Hg6Se4TeS in Cm | DFT (PBEsol) | shear modulus (Hill average): 14.09 GPa | Young's modulus (Hill average): 38.66 GPa | highest zone-centre vibration of the computed cell: 243.3 cm⁻¹ | energy of mixing from Hg3Se2Te and Hg3Se2S in the P3m1 structure: 0.564 meV/atom | Poisson's ratio (Hill average): 0.372 | longitudinal speed of sound in a polycrystal: 2.940 km/s
InGa5NP4As in R3 | MACE-MPA-0+D3(BJ) (machine-learned potential) | shear modulus (Hill average): 37.36 GPa | Young's modulus (Hill average): 96.56 GPa | elastic constant C11: 127.7 GPa | elastic constant C12: 54.79 GPa | elastic constant C13: 41.88 GPa | elastic constant C33: 166.8 GPa
RhAuCuZn in Pmmm | SevenNet-l3i5 (machine-learned potential) | shear modulus (Hill average): 43.95 GPa | Young's modulus (Hill average): 120.2 GPa | Poisson's ratio (Hill average): 0.367 | longitudinal speed of sound in a polycrystal: 4.153 km/s | transverse speed of sound in a polycrystal: 1.901 km/s | elastic Debye temperature: 260.8 K
Mg3VO4 in Cmmm | PET-OMat-S (machine-learned potential) (remark: not the ground state) | shear modulus (Hill average): 106.0 GPa | Young's modulus (Hill average): 256.9 GPa | Poisson's ratio (Hill average): 0.212 | longitudinal speed of sound in a polycrystal: 8.610 km/s | transverse speed of sound in a polycrystal: 5.204 km/s | elastic Debye temperature: 795.9 K
DyY2Si6 in R-3m | PET-OMat-S (machine-learned potential) | shear modulus (Hill average): 14.00 GPa | Young's modulus (Hill average): 39.69 GPa | elastic constant C11: 98.15 GPa | elastic constant C12: 94.66 GPa | elastic constant C13: 57.16 GPa | elastic constant C33: 114.1 GPa
ordered HgS0.2Se0.8 in I-4 | DFT (PBEsol) | shear modulus (Hill average): 14.64 GPa | Young's modulus (Hill average): 40.21 GPa | elastic constant C11: 68.70 GPa | elastic constant C12: 42.60 GPa | elastic constant C13: 48.00 GPa | elastic constant C33: 63.45 GPa
SrPb4SeS4 in Imm2 | MACE-MPA-0 (machine-learned potential) | shear modulus (Hill average): 23.99 GPa | Young's modulus (Hill average): 61.61 GPa | highest zone-centre vibration of the computed cell: 249.1 cm⁻¹ | energy of mixing from SrPb4Se5 and SrPb4S5 in the Immm structure: -2.628 meV/atom | Poisson's ratio (Hill average): 0.284 | longitudinal speed of sound in a polycrystal: 3.455 km/s
MgSnTeO6 in P312 | MACE-MPA-0 (machine-learned potential) | shear modulus (Hill average): 54.41 GPa | Young's modulus (Hill average): 140.6 GPa | elastic constant C11: 243.6 GPa | elastic constant C12: 108.7 GPa | elastic constant C13: 56.22 GPa | elastic constant C33: 143.3 GPa
Zn2CdC3N6 in C2/m | DFT (PBEsol) | shear modulus (Hill average): 30.52 GPa | Young's modulus (Hill average): 84.02 GPa | highest zone-centre vibration of the computed cell: 2034 cm⁻¹ | energy of mixing from CdCN2 and ZnCN2 in the R-3m structure: 8.819 meV/atom | Poisson's ratio (Hill average): 0.377 | longitudinal speed of sound in a polycrystal: 5.879 km/s
HgSb2S2Cl2 in C2/m | PET-OMat-S (machine-learned potential) (remark: doubtful: it relaxed to a cell whose proportions differ from the given one's by over 8%) | shear modulus (Hill average): 3.03 GPa | Young's modulus (Hill average): 7.93 GPa | Poisson's ratio (Hill average): 0.311 | longitudinal speed of sound in a polycrystal: 1.577 km/s | transverse speed of sound in a polycrystal: 0.826 km/s | elastic Debye temperature: 87.58 K
Al3P2As in I-4m2 | PET-OMAD-S+D3(BJ) (machine-learned potential) | shear modulus (Hill average): 39.86 GPa | Young's modulus (Hill average): 102.9 GPa | elastic constant C11: 144.7 GPa | elastic constant C12: 37.33 GPa | elastic constant C13: 64.54 GPa | elastic constant C33: 116.4 GPa
K2Na2Cd4BiAs3 in I4mm | DFT (PBEsol) | shear modulus (Hill average): 13.70 GPa | Young's modulus (Hill average): 35.21 GPa | highest zone-centre vibration of the computed cell: 173.1 cm⁻¹ | energy of mixing from KNaCd2Bi2 and KNaCd2As2 in the P4mm structure: 17.64 meV/atom | Poisson's ratio (Hill average): 0.285 | longitudinal speed of sound in a polycrystal: 2.958 km/s